First-principles data

Calculations on a free pair of neutral lanthanum and tungsten atoms (lowest-energy state found, ratio of the interatomic potential to the unscreened nuclear repulsion) with scalar-relativistic r²SCAN (remark: not checked against measurements) yield a screening function φ(0.9 Å) of 0.00729 and a screening function φ(1 Å) of 0.00504.

With r²SCAN+rVV10, we obtain for manganese-doped Hf₀.₅Zr₀.₅O₂, monoclinic P21/c polymorph, 9.38% cation-site substitution, 4.69% of O sites vacant as compensation (relaxed lattice parameters and positions (zero stress), one Zr₁₅Hf₁₄Mn₃O₆₁ SQS, no configurational averaging) (remark: not checked against measurements) a bulk modulus (Voigt–Reuss–Hill average) of 193 GPa and a Hill shear modulus, GH of 85 GPa.